DFT results

When triclinic Ni13Rh2 (P-1) is calculated with r2SCAN meta-GGA, the net magnetization is 0.78 μ_B/atom. We ran r2SCAN meta-GGA on cubic Cu6Se8VW (F-43m) and found that its number of electrons in occupied 3d states per Cu atom is 9.7, its occupied Cu 3d band center relative to the valence band maximum is -3.38 eV, its number of electrons in occupied 3d states per V atom is 3.9, its occupied V 3d band center relative to the valence band maximum is -2.74 eV, its number of electrons in occupied 5d states per W atom is 5.0 and its occupied W 5d band center relative to the valence band maximum is -4.81 eV. When tetragonal Cu4GaSr2Zn3 (P-4m2) is calculated with r2SCAN meta-GGA, the unscreened Drude plasma frequency ħω_p is 4.92 eV, the unscreened plasma energy (minimum over polarisation directions) is 3.93 eV, the first (lowest) plasmon energy is 11.22 eV, the plasmonic figure of merit −ε′/ε″ at 633 nm is 1.3, the percentage of solar radiation absorbed by an opaque slab is 25 % and the visible transmittance T_vis at a film thickness of 10 nm is 31 %. We ran r2SCAN+rVV10 on Rb3NdBi2Se6 (C2/m) and found that its me* (DOS) is 0.85 m_0, its effective DOS Nc (T = 300 K) is 2e+19 cm^-3, its ΔE to next CB is 0.78 eV, its hole mass is 1.1 m_0, its mh* (DOS) is 4.6 m_0 and its effective valence band density of states (300 K) is 2.5e+20 cm^-3. When cubic Cl6GdKRb2 (Fm-3m) is calculated with r2SCAN+rVV10, the fully spin-polarised energy range at the top of the valence band is 0.00 eV and the CBM offset between the two spin channels is 0.81 eV. When orthorhombic PdSiU (Pnma) is calculated with r2SCAN meta-GGA, the average U Bader charge is 1.47 e, the average Pd Bader charge is -0.97 e and the average Si Bader charge is -0.49 e. We ran r2SCAN+rVV10 on monoclinic BiGeLa4Se2 (P2/m) and found that its spectral position of the reflectivity minimum is 620 nm and its dip reflectance is 30 %. We ran r2SCAN meta-GGA on cubic F8Na6Zn (Fm-3m) and found that its dE_g/dP is 72.2 meV/GPa, its calculated dE_g/d ln V is -3.48 eV, its calculated direct band gap deformation potential ∂Eg,dir/∂ln V is -3.49 eV and its bulk modulus of elasticity is 48.3 GPa. We ran r2SCAN+U on monoclinic CaMo5O8 (P2_1/c) and found that its enthalpy of formation is -1.88 eV per atom. When rhombohedral Br8Co2Rb3 (R-3m) is calculated with r2SCAN+U+rVV10, the average Rb Bader charge is 0.87 e, the average Co Bader charge is 1.07 e and the average Br Bader charge is -0.59 e. When orthorhombic AgO4PdRh (Imma) is calculated with r2SCAN meta-GGA, the elastic stiffness constant C11 is 221 GPa, the elastic stiffness constant C12 is 131 GPa, the elastic stiffness constant C13 is 147 GPa, the elastic stiffness constant C22 is 210 GPa, the elastic stiffness constant C23 is 152 GPa and the elastic stiffness constant C33 is 190 GPa. When tetragonal CLa2NiZn (P4/mmm) is calculated with r2SCAN meta-GGA, the ε2^inter(0.5 eV) is 56, the ε2^inter(0.75 eV) is 41, the ε2^inter(1 eV) is 31, the ε2^inter(1.25 eV) is 25, the ε2^inter(1.5 eV) is 20 and the ε2^inter(2 eV) is 15.